formula, symmetry, method, result, measured
K3B6O10Br, R3m, AM05, theoretical band gap 5.3 eV, -
chalcopyrite CuGaTe2, -, DFT (LDA), theoretical band gap 0.4 eV, "band gap = 1.24 eV (chalcopyrite, direct)"
rutile MgF2, P4_2/mnm, r2SCAN0, theoretical band gap 11.0 eV, band gap = 12.2 eV
CeRh3, Pm-3m, PBE0, formation energy -0.7 eV/atom, -